Computed values

We ran DFT-r2SCAN on TiGaAl (I41/amd) and found that its volume is 15.6 Å³ per atom.

We ran DFT-r2SCAN on cubic Co2AuTe4 (Fd-3m) and found that its volume is 23.2 Å³ per atom.

When trigonal Ga4Al2O9 (P-3c1) is calculated with DFT-r2SCAN, the volume is 9.3 Å³ per atom.

When rhombohedral Ag3NpBr8 (R-3m) is calculated with r²SCAN+rVV10, the volume is 29.0 Å³ per atom.

We ran r²SCAN+U on orthorhombic nickel(III) phosphate (Cmcm) and found that its volume is 10.5 Å³ per atom.

When tetragonal TaNb2Tc3 (P4/mmm) is calculated with DFT-r2SCAN, the volume is 16.0 Å³ per atom.

We ran DFT-r2SCAN on monoclinic Sr6IrIn2 (P2_1/c) and found that its volume is 40.9 Å³ per atom.

When Yb(CO3)(OH) (P212121) is calculated with DFT-r2SCAN, the volume is 10.0 Å³ per atom.